Calculations on an I atom (bonded to Ti, and to Si of the surface) of intact adsorbed TiI4 on NiSi(010) (clean surface, Pnma indexing, b = shortest axis) (adsorbate coverage of 0.89 per nm²) with PBEsol ΔSCF on r2SCAN+rVV10 geometries (remark: its lab check passed, but had no case like this; the thin slab distorts; the surface is metastable, as it has a lower form; partly dissociated, with a bond stretched by over 18%; at best metastable, as a reacted form is lower) yield an I 3d5/2 binding energy (referenced to the Fermi level, calibrated to one measured line) of 619.29 eV.

Calculations on an I atom (bonded to 3 Co of the surface; one of 4 alike) of reacted SiI4 (split into Si (on Co) and 4 × I (on Co)) on bare Co(0001) (coverage 1.19 per nm²) with RPBE ΔSCF on r2SCAN+rVV10 geometries (remark: its lab check passed, but had no case like this; other products may be lower) yield an I 3d5/2 binding energy (referenced to the Fermi level, calibrated to one measured line) of 619.53 eV.

With r2SCAN ΔSCF on r2SCAN+rVV10 geometries, we obtain for an I atom (bonded to Si; accepting an H bond from O; one of 3 alike) of intact adsorbed SiI4 on a-HfO2 with OH coverage of 6.7 nm⁻² (adsorbate coverage of 0.84 per nm²) (remark: its lab check passed, but had no case like this; one small patch, and a learned potential made the glass; at best metastable, as a reacted form is lower) an I 3d5/2 core-level binding energy (CLBE, from the surface's pre-adsorption vacuum level, aligned to one measured peak) of 623.29 eV.

Calculations on an I atom (bonded to C, and to 2 W of the surface) of intact adsorbed EtI on bare W(110) (coverage 0.88 per nm²) with PBEsol ΔSCF on r2SCAN+rVV10 geometries (remark: its lab check passed, but had no case like this; at best metastable, as a reacted form is lower) yield an I 3d5/2 binding energy (referenced to the Fermi level, calibrated to one measured line) of 620.78 eV.

Calculations on an I atom (bonded to 2 Zn of the surface) of reacted SiH2I2 (split into FH2ISi (with F from the slab, with no bond to the surface) and I (on Zn)) on fluorinated ZnO(10-10) surface of wurtzite, 11.9 F per nm² (adsorbate coverage of 0.75 per nm²) with r2SCAN ΔSCF on r2SCAN+rVV10 geometries (remark: its lab check passed, but had no case like this; the surface is metastable, as it has a lower form; other products may be lower) yield an I 3d5/2 core-level binding energy (CLBE, from the surface's pre-adsorption vacuum level, aligned to one measured peak) of 626.55 eV.